Simulation summary

Formula, System, Functional, Remark, ¹⁷O quadrupolar coupling constant C_Q [MHz], EFG asymmetry parameter η
a-InGaZnO4 at a low density of 5.24 g/cm³, "O atom (bonded to 2 In and 1 Ga; 3.89 Å from the defect) at interstitial H (charge -1; as a hydroxyl; nearest metals Zn at 2.5 Å, In at 2.7 Å, In at 2.9 Å, Zn at 3.0 Å and In at 3.4 Å)", r²SCAN, "such values missed their lab check; a learned potential made the glass; the structure isn't a minimum in HSE06; it may ionize in a larger cell; metals trap two of the electrons, and in HSE06 such forms are almost never as stable as charge +1", 6.36, 0.21